Simulation summary

Ag at the Σ5 (310)[001] symmetric tilt grain boundary in bcc W, substituted for W, areal solute concentration 1.26 atoms/nm² by r2SCAN + Landauer transport (remark: this method missed its lab check on pure metals' clean boundaries; may not be converged) => excess specific resistance relative to the clean boundary 0.24 fΩ m², RA product 1.38 fΩ m², mean reflection coefficient for electrons 54.5 %, Landauer G/A 0.3956 ×10¹⁵ S/m²
Ag at the (21-31) twin boundary in hcp Ru, substituting for Ru, 1.07 solute atoms per nm² by r2SCAN + Landauer transport (remark: this method missed its lab check on pure metals' clean boundaries; may not be converged) => excess specific resistance relative to the clean boundary 0.042 fΩ m², RA product 0.809 fΩ m², mean reflection coefficient for electrons 55.1 %, Landauer G/A 0.6811 ×10¹⁵ S/m²
H solute at the fcc Ir Σ3 (112)[1-10] STGB, interstitial impurity, 2.76 impurity atoms per nm² by LAK + Landauer transport (remark: the same calculation in r2SCAN missed its lab check on pure metals' clean boundaries; may not be converged; the boundary changed form in its last relaxation) => excess specific resistance relative to the clean boundary -0.034 fΩ m², RA product 0.569 fΩ m², mean reflection coefficient for electrons 52.8 %, Landauer G/A 0.9283 ×10¹⁵ S/m²
Mo in the Σ = 5 (210) symmetric tilt boundary of fcc Cu, tilt axis [001], substituted for Cu, areal solute concentration 7.0 atoms/nm² by r2SCAN + Landauer transport (remark: this method missed its lab check on pure metals' clean boundaries; may not be converged) => excess specific resistance relative to the clean boundary 0.901 fΩ m², RA product 1.04 fΩ m², mean reflection coefficient for electrons 54.7 %, Landauer G/A 0.5248 ×10¹⁵ S/m²
Ta at the symmetric Σ9 (114)[1-10] tilt GB in Rh (fcc), substituted for Rh, areal solute concentration 3.26 atoms/nm² by LAK + Landauer transport (remark: the same calculation in r2SCAN missed its lab check on pure metals' clean boundaries; may not be converged) => excess specific resistance relative to the clean boundary 0.136 fΩ m², RA product 0.535 fΩ m², mean reflection coefficient for electrons 56.1 %, Landauer G/A 1.049 ×10¹⁵ S/m²